Computed values

germanium arsenide, free-standing 2D crystal / GLLB-SC (remark: doubtful) / electron effective mass m* 0.26 m_0
In2TeSe (Pmn21), free-standing 2D crystal, 2-layer slab / r2SCAN+D3(BJ) / electron effective mass m* 0.17 m_0
GaAl4InAs6 (P3m1) / DFT (LDA) / electron effective mass m* 0.08 m_0
Ga2Al2ZnCdO8 (Imm2) / DFT-PBEsol / electron effective mass m* 0.27 m_0
titanium orthosilicate (I41md) / DFT (LDA) / electron effective mass m* 1.84 m_0
TiCa2GeN4 (I-4) / DFT (LDA) / electron effective mass m* 1.05 m_0
WSSe (Cm) / r2SCAN+D3(BJ) (remark: doubtful) / electron effective mass m* 0.54 m_0
AlGa3InP2As3 (Cm) / DFT-r2SCAN / electron effective mass m* 0.09 m_0
BaLi4P2 (I41/amd) / DFT-PBEsol / electron effective mass m* 0.66 m_0
SnGeSeTe (R3m) / DFT-PBEsol (remark: doubtful: the gap is so narrow that the bands may be inverted) / electron effective mass m* 0.11 m_0
InAlP2 (P-4m2) / WC / electron effective mass m* 0.33 m_0
Sb4Se5S (Pmn21) / DFT (LDA) / electron effective mass m* 0.37 m_0
SbAsO4, free-standing 2D crystal / GLLB-SC / electron effective mass m* 0.74 m_0
Mo3WTe3S2Se3 (Pm) / LAK / electron effective mass m* 0.71 m_0
ZnMg3Ge2Si2N8 (P1) / GLLB-SC / electron effective mass m* 0.30 m_0
Al6AsP2Sb3 (P31m) / DFT-r2SCAN / electron effective mass m* 0.17 m_0